Computed values

Calculations on the reaction Ru(chd)(CO)3 → RuC9H8O3(NH2)* (in which the surface's Si-N bond parts, with what it took from the surface in brackets; Ru(chd)(CO)3 = tricarbonyl(1,3-cyclohexadiene)ruthenium) at a full inhibitor layer of acetic acid (bound by AcOH + NH2* → C2H3O2* + NH3; 4.3 per nm²), less one molecule per cell, on a-Si3N4 with 4.3 NH2/nm² and 4.3 NH/nm² (lateral cell area 1.16 nm², under 10 Pa of gas) with transition-state theory on HSE06-D3(BJ)//r2SCAN+rVV10 (remark: not checked against measurements; its edge-sharing tetrahedra may be unusually reactive; one patch of a glass that a learned potential made; the slab has a lower form; with estimated vibrations) yield an Arrhenius activation energy for reaction from the adsorbed state (250 °C) of 1.31 eV, a log10 of the forward rate constant from the adsorbed state (s⁻¹) at 250 °C of -1.7, a log10 of the rate constant of the reverse reaction in s⁻¹ at 250 °C of -2.0 and a log₁₀ of the forward reaction rate per surface site (s⁻¹) at 250 °C, back reaction ignored of -9.5.
With r2SCAN-D4//ωB97X-D3(BJ), we obtain for gaseous SiEtF3 (name: ethyltrifluorosilane) (remark: not checked against measurements) an IP_vert of 11.54 eV and an adiabatic ionization potential of 10.47 eV.
Calculations on conversion of the ring substituent C(CH2)(CH3) to C(CH)(CH3) in adsorbed cyclo[C(C(CH2)(CH3))CHCHC(CH3)(O)CHCH], with release of H* onto Ru(10-11) with RPBE//rev-vdW-DF2 yield an activation energy (Ea) relative to the adsorbed reactant state of 0.75 eV.
With RPBE on rescaled rev-vdW-DF2 geometries, we obtain for Ga-doped W(110) (one substitutional dopant, site 2.2 Å below the surface) (remark: the same calculation in rev-vdW-DF2 missed its lab check on pure metals) a substitution energy of Ga for W (Ga referenced to gas-phase GaH3 minus 3/2 H2, W to solid W) of -0.22 eV and a segregation energy relative to the equivalent site 4.4 Å below the surface (negative if this site is favored) of 0.16 eV.
Calculations on cluster of 2 Al atoms on Co(0001) (lowest-energy geometry found, no chemical reaction with the support) with RPBE (remark: the same calculation in r2SCAN+rVV10 missed its lab check) yield a per-atom dissociation energy of the supported cluster into isolated adatoms of 0.14 eV, a single-atom removal energy, referenced to an isolated adatom on the surface of 0.28 eV, an E_f/atom, referenced to the bulk metal of -0.11 eV and a per-atom atomization energy of the supported cluster, to free atoms and the bare surface of 3.27 eV.
Calculations on a freestanding (101)-oriented tetragonal Hf0.5Zr0.5O2 (P42/nmc) thin film with a thickness of 2 cation layers (indexed with a = 3.6 Å, b = 3.6 Å, c = 5.2 Å, alternating Hf/Zr layers, coverage of 4 H2O per 45 Å² surface cell on each side) with r2SCAN+rVV10 (remark: not checked against measurements) yield a mean cation–OH bond distance for 3-fold coordinated OH at the surface of 2.37 Å, a mean net Bader charge of OH bridging 3 cations at the surface of -0.71 e, an avg. M–H2O bond length (surface H2O, bound to 1 cation) of 2.48 Å and a mean net Bader charge of H2O attached to 1 cation at the surface of -0.02 e.
With r2SCAN+rVV10, we obtain for 1T-HfSe2 (monolayer, free-standing), defect: H adatom (remark: the same atoms are lower as another defect; such values missed their lab check) a trap level Et − Ev (+/−) of 0.80 eV, a trap depth Ec − Et (+/−) of 0.15 eV and an ε(+1/-1) − E_vac of -5.10 eV.
With ωB97X-D3(BJ), we obtain for the transition state of the gas-phase oxidative addition RhCl(CO) + H2O → RhH(OH)Cl(CO) (singlet path) a breaking oxygen–hydrogen bond distance of 1.53 Å, a Mayer bond order of the breaking O–H bond of 0.27, a Rh-O distance (forming bond) of 2.00 Å, a Mayer bond order of the forming Rh-O bond of 0.66, a Rh-H distance (forming bond) of 1.54 Å and a Mayer bond order of the forming Rh-H bond of 0.70.
Calculations on Ge2H6 adsorbed on bare Si(100), with buckled dimers (p(2×2)) (1.18 nm² cell) with transition-state theory on r2SCAN+rVV10 yield an Arrhenius Ea for molecular desorption at 250 °C of 0.62 eV, a log10(ν_des / s⁻¹) for desorption of the intact molecule at 250 °C of 16.1, a log10(k_des/s⁻¹) for molecular desorption at 150 °C of 8.6, a log10(k_des/s⁻¹) for molecular desorption at 250 °C of 10.1, a log10(k_des/s⁻¹) for molecular desorption at 350 °C of 11.0 and a log10(k_des/s⁻¹) for molecular desorption at 450 °C of 11.7.
With optB88-vdW//rev-vdW-DF2, we obtain for the reaction CHCHCHC* → CCHCHC* + H* on Al/Ni-terminated NiAl(110) (remark: not checked against measurements) a reaction energy for separately adsorbed reactants and products of 0.40 eV.
Calculations on a Ga atom (bonded to 5 O at 1.85 to 2.07 Å) in amorphous InGaZnO4 (defect-free, quenched sample 2) with HSE06 on r2SCAN geometries (remark: such values missed their lab check; a learned potential made the glass; the sign means little, as η is near 1) yield a ⁷¹Ga QCC (C_Q) of -22.9 MHz.
Calculations on *N2H4 → *NH2NH + *H on Mo(110) predosed with fluorine to 10.7 atoms nm⁻² (1.12 nm² of surface per periodic cell) with harmonic transition-state theory on rev-vdW-DF2 (remark: this method missed its lab check on clean surfaces' barriers; the layer has a lower arrangement that the search missed; the layer rearranges into a higher form than its reference, and a lower one may exist) yield a log₁₀ of the forward rate constant kf (s⁻¹) at 200 °C of 3.2, a log₁₀ of the forward rate constant kf (s⁻¹) at 300 °C of 4.9, a log₁₀ of the forward rate constant kf (s⁻¹) at 400 °C of 6.2 and a lg(k_rev/s⁻¹) at 300 °C, site-normalised, unit coverages of -2.0.
With r2SCAN+rVV10, we obtain for the reaction O-H* + SiMe3Cl + NH3 → O-SiMe3* + NH3·HCl (first ligand exchange) on α-cristobalite SiO2(101) surface with a single-silanol density of 4.9 nm⁻² (cell cross-section 1.63 nm² parallel to the surface) (remark: not checked against measurements) a ΔE_coads, both molecules before reaction, negative means bound of -1.23 eV and a reaction energy from separated reactants to adsorbed products, before desorption of -1.79 eV.
With PBEsol on r2SCAN geometries, we obtain for Mn_Ti in orthorhombic TiSi2 [Fddd] (rich limits from the elemental reference phases or the onset of spontaneous vacancy formation, neglecting secondary compound phases) (remark: not checked against measurements) a solution energy of Mn under Ti-rich conditions, relative to bulk Mn of 1.03 eV and a solution energy of Mn under Si-rich conditions, relative to bulk Mn of -0.98 eV.
With r2SCAN+rVV10, we obtain for the reaction Si-O + H2O → Si-OH + H-O of one molecule with one Si-O bond in amorphous HfSiO4 (at one 1.65 Å bond picked for a low transition state, with the attacked Si bonded to 4 O, and the leaving O to 1 Si and 2 Hf at angles of 102° and 127° to the bond, at the transition state) (remark: a learned potential made the glass; other bonds change too; the highest of 2 saddles; the attacked bond doesn't fully break; a higher saddle may lie on the way) a r(Si_attacked–O_leaving) of 1.76 Å, an internuclear distance r between the attacked silicon and the oxygen of the attacking molecule of 2.37 Å, a distance between the O of the molecule and the transferred H of 2.29 Å and a d(O_leaving–H_transferred) of 1.01 Å.
With B2GP-PLYP-D3(BJ)//ωB97X-D3(BJ), we obtain for the reaction RhH(CO)(g) + e⁻ → RhH⁺(g) + CO(g) + 2e⁻ (remark: not checked against measurements) a thermochemical threshold at 0 K of 10.79 eV.
Calculations on the reaction O-H* + MoO2Cl2 → O-MoO2Cl* + HCl at a full inhibitor layer of 1,2,4-triazole (bound by triazole + OH* → C2H2N3* + H2O; 2.7 per nm²) on a-Al2O3 with an OH site density of 7.2 sites/nm² (cell footprint 1.11 nm²) with optB88-vdW//r2SCAN+rVV10 (remark: not checked against measurements; from a constrained structure, not a true saddle; one patch of a glass that a learned potential made; the slab has a lower form) yield an apparent barrier (transition state vs. separated reactants) of -0.39 eV and an activation energy from the adsorbed state of 0.97 eV.
With ωB97X-D3(BJ), we obtain for gaseous SiMe (name: methylsilicon) a zero-point energy of 0.938 eV, a smallest harmonic wavenumber of 520 cm⁻¹ and a highest ν_harm of 3126 cm⁻¹.
With LC-ωPBE-D3(BJ)/SMD//B3LYP-D4, we obtain for the aqueous cleavage of the Si-O bond of Si(NHSiH3)2(OH)-OSiH3 (a cluster model of silicon oxynitride) by acid hydrolysis with H3O⁺ (3 further explicit waters, etchant at 1 mol/L, associative path) (remark: this method missed its lab check) a Gibbs free energy of the third intermediate (adduct) relative to the separated reactants at 25 °C of 28.3 kJ/mol, a free energy of TS4 (2 hydrogen transfers) relative to the isolated reactants at 25 °C of 49.0 kJ/mol, a ΔG for forming the fourth intermediate, an adduct, from the isolated reactants at 25 °C of 43.1 kJ/mol, a Gibbs free energy of the fifth transition state (Si–O bond cleavage) relative to the separated reactants at 25 °C of 59.6 kJ/mol and a Gibbs free energy change from the separated reactants to the product complex at 25 °C of 12.6 kJ/mol.
With r2SCAN with half a core hole, we obtain for an O atom (neighbours Ga at 1.81 Å (which has 4 O), Zn at 1.94 Å (4 O), Ga at 1.98 Å (4 O); 2.94 Å from the defect) at an O vacancy (charge 0; the missing O was bonded to 1 In, 1 Ga and 2 Zn; nearest metals Ga at 1.6 Å, Zn at 1.7 Å, In at 2.4 Å, Zn at 2.6 Å and Zn at 3.3 Å) in amorphous 1:1:4 indium-gallium-zinc oxide (remark: such values missed their lab check; a learned potential made the glass) an E_onset(with defect) − E_onset(without defect) for the same atom's O K-edge absorption of -0.78 eV and an O K-edge NEXAFS centroid shift referenced to the same atom without the defect of -0.15 eV.
With LAK on r2SCAN geometries, we obtain for InAs:C (F-43m, N_C = 5.6×10²⁰ cm⁻³, 3.12% of As sites) (regular array of uncharged dopant atoms, r2SCAN+rVV10-optimized cell of the undoped host, spin-orbit effects omitted) (remark: not checked against measurements) a Fermi level position below the VBM in a rigid-band model of the undoped host with the same number of holes of 0.176 eV and a density of states at the Fermi energy for a rigid-band model of the pristine host with equal hole density of 4.9e+21 per eV per cm³.
With ωB97M-V/SMD//B3LYP-D4, we obtain for the aqueous cleavage of the Si-N bond of Si(OH)2-NH in the ring Si(OH)2NH(SiH2NH)2 (a cluster model of silicon nitride) by HF2⁻ (3 further explicit waters, etchant at 1 mol/L, an alternative to the lowest path found, associative path) (remark: this method missed its lab check; ωB97M-V's Si-N barriers are far below those from measured etch rates) a Gibbs free energy barrier at 25 °C (largest rise from the reactants or any preceding minimum) of 59.8 kJ/mol.
With DFT-HSE06, we obtain for Au_Ge in diamond-cubic Ge [Fd-3m] (M_tot = 1 μ_B at q = 0, M_tot = 0 μ_B at q = -1) (remark: the spin is unsure; such values missed their lab check) a reorganization energy in charge state 0, from the optimized geometry of charge state -1 of 0.04 eV, a S (q = 0, from the q = -1 geometry) of 4.9, an effective harmonic phonon energy of the q = 0 potential energy curve in the 0/-1 configuration coordinate diagram of 9 meV, a reorganization energy in charge state -1, from the optimized geometry of charge state 0 of 0.08 eV, a S (q = -1, from the q = 0 geometry) of 7.0 and an effective harmonic phonon energy of the q = -1 potential energy curve in the 0/-1 configuration coordinate diagram of 11 meV.
Calculations on an O atom (bonded to 3 In and 1 Ga; 3.84 Å from the defect) at an O vacancy (charge +2; the missing O was bonded to 3 In and 1 Ga; nearest metals In at 2.2 Å, Ga at 2.3 Å, In at 2.5 Å, In at 2.6 Å and Ga at 3.8 Å) in non-crystalline In-Ga oxide of metal composition In:Ga = 1:1 with DFT-r2SCAN (remark: not checked against measurements; a learned potential made the glass; without the cell's charged background, about 0.2 eV higher per unit of positive charge; with the core hole its sign may differ) yield an initial-state O 1s core-level binding energy shift relative to the O average in the defect-free film of 1.04 eV and an initial-state oxygen 1s core-electron binding energy minus that of the same atom without the defect of 0.19 eV.
With DFT-r2SCAN, we obtain for WSi2 [I4/mmm] (C11b structure, under a constant hydrostatic pressure of 8 GPa, in tension along [100], other stresses relaxed, stress and strain counted from the hydrostatic state) a H(ε = 1%) − H(ε = 0) in tension of 1.8 meV per atom, a H(ε = 2.5%) − H(ε = 0) in tension of 10.9 meV per atom, a H(ε = 5%) − H(ε = 0) in tension of 41.5 meV per atom, a H(ε = 7.5%) − H(ε = 0) in tension of 88.7 meV per atom, a H(ε = 10%) − H(ε = 0) in tension of 150.0 meV per atom and a H(ε = 12.5%) − H(ε = 0) in tension of 223.0 meV per atom.
With LAK on r2SCAN geometries, we obtain for a Zn atom (bonded to 5 O; to 4 O without the defect; 3.58 Å from the defect) at an O vacancy holding one H (charge +1; as H on metal; the missing O was bonded to 2 In and 1 Ga; nearest metals Ga at 1.6 Å, In at 2.1 Å, In at 2.9 Å, In at 3.1 Å and Ga at 3.2 Å) in amorphous 4:2:3 indium-gallium-zinc oxide (remark: such values missed their lab check; a learned potential made the glass) a ⁶⁷Zn NQCC (C_Q) of -17.1 MHz.
With rev-vdW-DF2, we obtain for C substituting for one Si atom at a depth of 5.3 Å in Si-terminated ZrSi2(021) (axes c < a < b) a height h of C above the top atoms of the bare surface of -5.30 Å, a C offset from the lattice site of 0.50 Å, a distance between C and the closest Si atom of 2.04 Å, a distance between C and the closest Zr atom of 2.48 Å, an AIM atomic charge q_C of -1.63 e and a largest shift in a host atom's position of 0.25 Å.
With RPBE//r2SCAN+rVV10, we obtain for the reaction HBr(g) → HBr(surface, split or whole) on HBr/β-Ga2O3(010) (reconstructed, initially bare, HBr coverage 2.9 nm⁻²) (simulation cell with a 1.37 nm² cross-section parallel to the surface) (remark: not checked against measurements) an average reaction energy from zero to this coverage of -1.89 eV and an avg. reaction energy, initial coverage 0.7 nm⁻², final coverage as stated of -1.92 eV.
With DFT-r2SCAN, we obtain for magnesium on the gallium site with added hydrogen near the interface of a-HfO2 on a-InGa3Zn2O8 (in the amorphous InGa3Zn2O8, 2.9 Å away from interface 1) (remark: one site in one model; shallow levels aren't counted) a preferred charge state for a Fermi level at the valence band top of amorphous InGa3Zn2O8 of 1 e and a stable defect charge for the Fermi level at the bottom of the conduction band of amorphous InGa3Zn2O8 of 0.00 e.
With RPBE, we obtain for host Ga-O bond close to the interface of an amorphous Al2O3 film on amorphous InGa3Zn2O8 (0.9 Å into the amorphous InGa3Zn2O8 from interface 2, total charge 0, reaction: Ga-O + H2O → Ga-OH + H-O) (remark: one path at one site in one model; not checked against measurements) a relative energy of the transition state (zero: separated neutral site and H2O gas molecule) of 1.82 eV and an energy of the final state with respect to the neutral site plus free H2O of 1.10 eV.
With r2SCAN+rVV10, we obtain for rutile TiO2 with 1 O replaced by N and 1 interstitial hydrogen in a supercell of 16 formula units (most stable of the configurations tested, unstressed, monoclinic Cm) (remark: not checked against measurements; the rutile cell can't hold a distortion that may lower it) a VBM O fraction of 0.96, a Ti contribution to the conduction band minimum of 0.95 and an O contribution to the conduction band minimum of 0.05.
With DFT-r2SCAN, we obtain for a stack of nitrided SiO2 on Si(001) (interface 2) (remark: one small model of the interface; the same calculation in HSE06 missed its lab check) a hole barrier from Si into amorphous SiO2 (VBM of Si minus VBM of amorphous SiO2) of 3.19 eV and a conduction band edge offset between Si and amorphous SiO2 (positive when the Si edge is lower) of 2.41 eV.